RPBE ΔSCF on r²SCAN+rVV10 geometries predicts that a surface Co atom (bonded to 9 Co, and to 2 Si of the adsorbate; 0.1 Å above the adsorbate-free surface's top heavy atom) beside reacted Si2H6 (split into H4Si2 (on Co) and 2 × H (on Co)) on pristine cobalt (0001) substrate (coverage 1.19 per nm²) (remark: its lab check passed, but had no case like this; its calibration, in a metal, may not carry over; other products may be lower; about the mean of a spin-split line) has a core-level Co 2p3/2 binding energy (from the Fermi level, calibrated to one measured line) of 778.31 eV.
RPBE ΔSCF on r²SCAN+rVV10 geometries predicts that a surface Co atom (bonded to 7 Si, and to 2 C of the adsorbate; 0.4 Å below the adsorbate-free surface's top heavy atom; one of 3 alike) beside intact adsorbed benzene on CoSi₂(111) without adsorbates, its outer trilayer consisting of one Co plane between two Si planes (coverage 0.91 per nm²) (remark: its lab check passed, but had no case like this; its calibration, in a metal, may not carry over) has a core-level Co 2p3/2 binding energy (from the Fermi level, calibrated to one measured line) of 778.69 eV.